Simulation summary

crystal, symmetry, functional, result
Sn4NaAs3, R-3m, DFT (r2SCAN), root-mean-square band velocity at EF 5.21 10⁵ m/s
InTi2N, P4/nmm, DFT (r2SCAN), "root-mean-square band velocity at EF 2.60 10⁵ m/s; ωp,a 2.18 eV; unscreened plasma frequency along b 2.18 eV; plasma energy along the c direction 2.29 eV; plasma frequency anisotropy ωp,max/ωp,min 1.05"
1T-titanium(IV) telluride, P-3m1, DFT (r2SCAN), "root-mean-square band velocity at EF 4.51 10⁵ m/s; ωp,a 3.37 eV; unscreened plasma frequency along b 3.37 eV; plasma energy along the c direction 1.99 eV"
Al2GaC, R-3m, DFT (r2SCAN), "root-mean-square band velocity at EF 11.74 10⁵ m/s; ωp,a 6.12 eV; unscreened plasma frequency along b 6.12 eV; plasma energy along the c direction 1.23 eV"